Calculations on AlWO4 (aluminum tungsten oxide) (space group Cmmm, No. 65) with r²SCAN yield a density of 7.653 g/cm³, a mean distance to the nearest neighbour of 1.896 Å, a lattice constant a of 6.340 Å, a lattice constant b of 6.641 Å, a lattice constant c of 2.833 Å and a mean distance from the Al site to its 6 nearest neighbours of 1.894 Å. In experiments on AlWO4 (C2/m), the density is 7.69 g/cm³ (single crystal).
Calculations on ZrVNbN3 (space group P3m1) with r²SCAN yield a density of 7.332 g/cm³, a mean distance to the nearest neighbour of 2.165 Å, a lattice constant a of 3.106 Å, a lattice constant c of 7.511 Å and a mean distance from the V site to its 6 nearest neighbours of 2.117 Å.
Calculations on TiAgBr6 (space group P-1) with PBEsol yield a density of 4.393 g/cm³, a mean distance to the nearest neighbour of 2.492 Å, a lattice constant a of 5.840 Å, a lattice constant b of 6.803 Å, a lattice constant c of 6.947 Å and a mean distance from the Br site to its first shell of neighbours of 2.529 Å.
Calculations on HgCs2GeSe4 (space group I-42m, No. 121) with r²SCAN yield a density of 5.341 g/cm³, a mean distance to the nearest neighbour of 2.728 Å, a lattice constant a of 8.634 Å, a lattice constant c of 7.130 Å and a mean distance from Cs to its 14 nearest neighbours of 3.883 Å.
With PBEsol, we obtain for the Sc-Zr-Rh compound ScZrRh2 (space group Fm-3m, No. 225) a density of 8.479 g/cm³, a mean distance to the nearest neighbour of 2.791 Å, a lattice constant a of 6.447 Å and a mean distance from the Rh site to its 8 nearest neighbours of 2.791 Å.
Calculations on the Zr-V-W compound ZrV4W (space group F-43m, No. 216) with r²SCAN yield a density of 8.734 g/cm³, a mean distance to the nearest neighbour of 2.666 Å, a lattice constant a of 7.141 Å and a mean distance from the Zr site to its 16 nearest neighbours of 2.993 Å.
With HSE06, we obtain for CsKSe (cesium potassium selenide) (space group F-43m, No. 216) a density of 3.098 g/cm³, a mean distance to the nearest neighbour of 3.522 Å, a lattice constant a of 8.134 Å and a mean distance from the Se site to its 8 nearest neighbours of 3.522 Å.
Calculations on KRbAl2S4 (potassium rubidium aluminum sulfide) (space group Pm, No. 6) with HSE06 yield a density of 2.026 g/cm³, a mean distance to the nearest neighbour of 2.502 Å, a lattice constant a of 7.010 Å, a lattice constant b of 5.809 Å, a lattice constant c of 7.034 Å and a β of the conventional cell of 118.6 °.
With PBEsol, we obtain for Na2MnSnTe4 (sodium manganese tin telluride) (space group P-4, No. 81) a density of 4.380 g/cm³, a mean distance to the nearest neighbour of 2.779 Å, a lattice constant a of 7.412 Å, a lattice constant c of 10.08 Å and a mean distance from the Te site to its 4 nearest neighbours of 2.924 Å.
Calculations on Pt7Ga (space group Fm-3m) with r²SCAN yield a density of 19.69 g/cm³, a mean distance to the nearest neighbour of 2.776 Å, a lattice constant a of 7.853 Å and a mean distance from the Pt site to its 12 nearest neighbours of 2.776 Å.
Calculations on B3 AlSb ((110) biaxial strain, ε = -0.75%) with r²SCAN yield a density of 4.235 g/cm³, a mean distance to the nearest neighbour of 2.661 Å, a shortest distance from Sb to its first shell of neighbours of 2.661 Å, a longest distance from Sb to its first shell of neighbours of 2.670 Å and a strain normal to the (110) plane of 0.465 %. As measured, unstrained AlSb (F-43m) has a density of 4218 kg/m³ (298 K).
Calculations on MgTiNi2 (space group Fm-3m) with r²SCAN yield a density of 5.913 g/cm³, a mean distance to the nearest neighbour of 2.586 Å, a lattice constant a of 5.971 Å and a mean distance from the Ti site to its 8 nearest neighbours of 2.586 Å.
Calculations on Sc3PdGa3Ge2 (space group P-62m) with r²SCAN yield a density of 6.317 g/cm³, a mean distance to the nearest neighbour of 2.653 Å, a lattice constant a of 6.669 Å, a lattice constant c of 4.065 Å and a mean distance from the Pd site to its 9 nearest neighbours of 2.661 Å.
With r²SCAN+D3(BJ), we obtain for As3PS6 (space group P21, No. 4) a density of 3.182 g/cm³, a mean distance to the nearest neighbour of 2.211 Å, a lattice constant a of 4.318 Å, a lattice constant b of 9.609 Å, a lattice constant c of 11.27 Å and a β of the conventional cell of 90.06 °.
With r²SCAN, we obtain for CuPt-type AgPt a density of 15.70 g/cm³, a mean distance to the nearest neighbour of 2.794 Å, a lattice constant a of 2.794 Å, a lattice constant c of 14.22 Å and a mean distance from the Ag site to its 12 nearest neighbours of 2.830 Å.
Calculations on Ca2DyS3 (space group P-3m1) with PBEsol yield a density of 4.295 g/cm³, a mean distance to the nearest neighbour of 2.784 Å, a lattice constant a of 3.942 Å, a lattice constant c of 9.732 Å and a mean distance from the Dy site to its 6 nearest neighbours of 2.779 Å.
With HSE06, we obtain for LiLuS2 (space group I41/amd) a density of 5.196 g/cm³, a mean distance to the nearest neighbour of 2.669 Å, a lattice constant a of 5.336 Å, a lattice constant c of 11.05 Å and a mean distance from the Lu site to its 6 nearest neighbours of 2.672 Å.
Calculations on MoGe (molybdenum germanide) (space group P213, No. 198) with r²SCAN yield a density of 9.117 g/cm³, a mean distance to the nearest neighbour of 2.488 Å, a lattice constant a of 4.971 Å and a mean distance from the Mo site to its 13 nearest neighbours of 2.844 Å.
Calculations on CsCl-type MgAu with r²SCAN yield a density of 10.50 g/cm³, a mean distance to the nearest neighbour of 2.833 Å, a lattice constant a of 3.271 Å and a mean distance from the Mg site to its 8 nearest neighbours of 2.833 Å. Experimentally, it has a = 3.266 Å (CsCl type (B2)).
Calculations on Nb2RhSi2 (niobium rhodium silicide) (space group P4/mbm, No. 127) with r²SCAN yield a density of 7.679 g/cm³, a mean distance to the nearest neighbour of 2.466 Å, a lattice constant a of 6.277 Å, a lattice constant c of 3.786 Å and a mean distance from the Nb site to its 15 nearest neighbours of 2.942 Å.
With r²SCAN, we obtain for SnZnCu2S2Te2 (space group Fmm2, No. 42) a density of 5.451 g/cm³, a mean distance to the nearest neighbour of 2.417 Å, a lattice constant a of 8.078 Å, a lattice constant b of 8.231 Å, a lattice constant c of 11.56 Å and a mean distance from Te to its 4 nearest neighbours of 2.630 Å.
Calculations on Sn4SeS5 (space group Pm, No. 6) with rVV10 yield a density of 4.827 g/cm³, a mean distance to the nearest neighbour of 2.708 Å, a lattice constant a of 6.874 Å, a lattice constant b of 3.972 Å, a lattice constant c of 9.290 Å and a β of the conventional cell of 104.4 °.
With r²SCAN, we obtain for HgTe (space group F-43m) (+2.4% biaxial strain in the (001) plane) a density of 7.560 g/cm³, a mean distance to the nearest neighbour of 2.863 Å, a shortest distance from Te to its first shell of neighbours of 2.863 Å, a longest distance from Te to its first shell of neighbours of 2.863 Å and a strain normal to the (001) plane of -3.407 %. As measured, unstrained HgTe (F-43m) has a density of 8.17 g/cm³.
Calculations on SnPbCl4 (tin lead chloride) (space group P-1, No. 2) with r²SCAN yield a density of 4.318 g/cm³, a mean distance to the nearest neighbour of 2.706 Å, a lattice constant a of 7.106 Å, a lattice constant b of 7.135 Å, a lattice constant c of 7.902 Å and a mean distance from Pb to its 7 nearest neighbours of 2.994 Å.
Calculations on the Mo-Cr-Al compound MoCr2Al (space group Fm-3m, No. 225) with r²SCAN (remark: doubtful) yield a density of 6.872 g/cm³, a mean distance to the nearest neighbour of 2.611 Å, a lattice constant a of 6.031 Å and a mean distance from the Cr site to its 8 nearest neighbours of 2.611 Å.
Calculations on Na2Cs2PoTe (space group Imma, No. 74) with HSE06 yield a density of 4.265 g/cm³, a mean distance to the nearest neighbour of 3.455 Å, a lattice constant a of 7.618 Å, a lattice constant b of 7.623 Å, a lattice constant c of 17.39 Å and a mean distance from Po to its 4 nearest neighbours of 3.245 Å.
Calculations on the Gd-Y-Ag-Al compound GdY5Ag4Al2 (space group I4/mmm, No. 139) with PBEsol yield a density of 6.534 g/cm³, a mean distance to the nearest neighbour of 3.086 Å, a lattice constant a of 5.033 Å, a lattice constant c of 21.81 Å, a mean distance from Y to its 8 nearest neighbours of 3.097 Å and a mean distance from Gd to its 8 nearest neighbours of 3.144 Å.
Calculations on KPt2Se3 (space group R-3m) with r²SCAN yield a density of 7.164 g/cm³, a mean distance to the nearest neighbour of 2.613 Å, a lattice constant a of 7.421 Å, a lattice constant c of 19.42 Å and a mean distance from the K site to its 6 nearest neighbours of 3.395 Å.
With r²SCAN, we obtain for ZrTiN2 (zirconium titanium nitride) (space group P4/mmm, No. 123) a density of 6.350 g/cm³, a mean distance to the nearest neighbour of 2.212 Å, a lattice constant a of 3.143 Å, a lattice constant c of 4.424 Å and a shortest distance from Ti to another atom of 2.212 Å.
With r²SCAN, we obtain for Sr2IrPtGe6 (space group Amm2) a density of 8.122 g/cm³, a mean distance to the nearest neighbour of 2.623 Å, a lattice constant a of 6.343 Å, a lattice constant b of 6.332 Å, a lattice constant c of 10.16 Å and a mean distance from Ir to its 5 nearest neighbours of 2.453 Å.
With r²SCAN+rVV10, we obtain for Hf4S3Se2Te3 (space group P3m1, No. 156) a density of 7.191 g/cm³, a mean distance to the nearest neighbour of 2.705 Å, a lattice constant a of 3.683 Å, a lattice constant c of 26.56 Å and a mean distance from the Hf site to its 6 nearest neighbours of 2.721 Å.
With r²SCAN, we obtain for the Hf-W-Ag compound Hf2WAg (space group P4/mmm, No. 123) a density of 14.11 g/cm³, a mean distance to the nearest neighbour of 2.878 Å, a lattice constant a of 3.349 Å, a lattice constant c of 6.806 Å and a mean distance from the W site to its 8 nearest neighbours of 2.839 Å.